r2SCAN predicts that Ga on As's site at the Ga core of the 90° Shockley partial in GaAs in F-43m (Burgers vector 1/6⟨112⟩, line along ⟨110⟩, glide plane (111), core structure: glide set, with the double-period reconstruction, one defect per 16.0 Å of line) has a Ga nearest-neighbour distance at the dislocation core (q = 0) of 2.42 Å, a Löwdin charge on Ga at the dislocation core in charge state 0 of -0.21 e, a core-centre distance of the minimum-energy site, charge 0 of 0.4 Å and an excess Voronoi volume of its most stable site in the clean dislocation core, for charge state 0 of 2.2 %.

r2SCAN predicts that gallium interstitial in amorphous Si3N4 (charge +3 e, most stable site in each amorphous cell, cell-averaged) (remark: this method missed its lab check; a learned potential made the glass; the guest binds to a flaw of the glass in some cells) has a minimum interatomic distance to Ga of 1.88 Å.

r2SCAN gives substitutional Ga on the Ge site at the 30° Shockley partial dislocation in Ge in Fd-3m (Burgers vector 1/6⟨112⟩, line along ⟨110⟩, glide plane (111), core structure: glide set, with its core atoms paired along the line, one defect per 16.1 Å of line) a Ga nearest-neighbour distance at the dislocation core (q = -1) of 2.41 Å, a Löwdin charge on Ga at the dislocation core in charge state -1 of -0.10 e, a core-centre distance of the minimum-energy site, charge -1 of 3.3 Å and an excess Voronoi volume of its most stable site in the clean dislocation core, for charge state -1 of 5.8 %.

r2SCAN predicts that an additional Ga atom dissolved in a-SiC:H (42% H) (charge +1 e, most stable site in each amorphous cell, cell-averaged) (remark: this method missed its lab check; the glass is a bond-switching model) has a minimum interatomic distance to Ga of 2.00 Å.

r2SCAN gives interstitial Ga in borosilicate glass at 4 B : 15 Si (charge 0 e, most stable site in each amorphous cell, cell-averaged) (remark: this method missed its lab check; the glass is a bond-switching model) a minimum interatomic distance to Ga of 2.45 Å.

PBEsol gives Ru-site Ga at an ⟨a⟩ edge dislocation of the prismatic slip system in Ru in P6_3/mmc (b = 1/3⟨11-20⟩, ξ ∥ [0001], gliding on (1-100), periodic images of the defect 8.5 Å apart along the line) a nearest-neighbor distance of Ga at the dislocation core of 2.58 Å, a Löwdin atomic charge of Ga at the dislocation core of -0.73 e, a distance of the lowest-energy site from the dislocation core centre of 1.6 Å and an excess Voronoi volume of its most stable site in the clean dislocation core of 21.2 %.

r2SCAN gives Ga dissolved interstitially in a-SiCN:H with 39% H (charge +1 e, most stable site in each amorphous cell, cell-averaged) (remark: this method missed its lab check; the glass is a bond-switching model) a minimum interatomic distance to Ga of 1.99 Å.